With revTPSS, we obtain for BaCa₃Pd₂O₆ in C2 (remark: doubtful) an electron effective mass m* of 0.80 m_0. With SG4, we obtain for a Ga dopant on a Si site (Ga_Si) in K2NiF4-type dicalcium silicate in I4/mmm (1 in every 5 substituted) a calculated largest Eg near the Fermi energy of 4.360 eV and a calculated HOMO-LUMO gap of 0.000 eV. Calculations on the (11-20) surface of In3AlN3P in P3m1 (8.9 Å film) with HSE06 (remark: doubtful: it includes the strain energy of another functional's geometry) yield a surface energy of 0.49 J m⁻². With r2SCAN, we obtain for a Lu dopant on a Ti site (Lu_Ti) in C54 titanium disilicide (1 in every 12 substituted) a substitutional energy of 1.50 eV. With WC, we obtain for MgGa₁₂ in Im3̄ a D(E) averaged from about 0.4 eV below to about 0.4 eV above EF of 0.372 states/eV per atom. Calculations on MnRuCoGa in F-43m with HISS yield a calculated bandgap of 0.00 eV. With r2SCAN, we obtain for the (1 1 0) surface of Zr₈C₃N₂ in C2/m (16.7 Å thick film) a D(E) averaged from about 0.2 eV below to about 0.2 eV above EF of 0.561 states/eV per atom. Calculations on Al₈AsP₃Sb₄ in C2 with PBEsol (remark: doubtful) yield an electron effective mass m* of 0.32 m_0. With r2SCAN, we obtain for a neutral Al-on-Co antisite in YCoAl5 in P4/mmm (28-atom cell) an average outward movement of the atoms coordinating the defect site of 0.135 Å and a maximum displacement of a host atom from its unrelaxed position of 0.136 Å. Calculations on a neutral Ge-on-Si antisite (Ge_Si) (site 1 of 4) in Si₈C₇Ge in Amm2 (periodic cell with 32 atoms) with HSE06 yield a calculated largest Eg near the Fermi energy of 0.706 eV and a calculated HOMO-LUMO gap of 0.706 eV. With r2SCAN, we obtain for the (101̄0) surface of Hf₅In in P6̄2m (14.1 Å thick film) an average nearest-neighbor distance ⟨dNN⟩ of 3.036 Å, a distance between the top and bottom atomic planes of the slab of 12.37 Å and a shortest interatomic distance d_min of 2.961 Å. Calculations on As substituting for Si (site 1 of 2) in Hf5Si4 in P41212 (1 in 16) with SG4 (remark: doubtful: it includes the strain energy of another functional's geometry) yield a substitutional energy of -0.23 eV. Calculations on the (0 0 1) surface of ScAlN₂ in P4/nmm (8.4 Å thick film) with optB88-vdW yield an electron affinity of 2.56 eV. With r2SCAN, we obtain for a neutral vacant Ru site (Vac_Ru) in ScZrRuAg in P4mm (periodic cell with 32 atoms) an average outward movement of the atoms coordinating the defect site of -0.035 Å and a maximum displacement of a host atom from its unrelaxed position of 0.082 Å. With vdW-DF2, we obtain for BaSrSn₄O₆ in Amm2 a volume per atom of 21.8 A^3/atom. Calculations on Ag substituting for Cu in Cu2B2SSe3 in C2 (1 in 8) with r2SCAN+D4 yield a calculated largest Eg near the Fermi energy of 1.641 eV and a calculated HOMO-LUMO gap of 1.641 eV.